DFT results

* Sr2TaNbO6 (P4/mmm): HSE12s density of states within about 0.4 eV of the Fermi level 0.199 states/eV per atom
* In5P2Sb3 (Imm2): DFT (PBEsol) volume 30.6 Å³/atom
* MgScAu2(1 1 0) surface (Fm-3m), 7.0 Å thick: HSE12s density of states within about 0.2 eV of the Fermi level 0.425 states/eV per atom
* TaVCrCo (I4/mmm): PBEsol+DMFT theoretical band gap 0.00 eV
* YTiIr2Al(1 0 0) surface (I-4m2), 4.0 Å thick: r2SCAN meta-GGA surface energy 1.74 J/m2
* Cd5S3Se2 (Cm), P_S (site 1 of 2), substituted fraction x = 1/9: DFT-LDA (remark: doubtful: it includes the strain energy of another functional's geometry) substitution energy 2.44 eV
* AgCu2Al(1 1 0) surface (P4mm), 10.9 Å thick: GAM (remark: doubtful: it includes the strain energy of another functional's geometry) surface energy 1.25 J/m2
* Ta2Pt4Ni3, (001)-oriented slab, roughly 8 angstroms thick, using the ordered phase's crystallographic axes, outermost nickel atoms replaced by ruthenium: DFT (PBEsol) mean distance to the nearest neighbour 2.589 Å, height between the outermost atoms 6.619 Å, distance from a replaced site to the nearest atom of the rest of the film 2.542 Å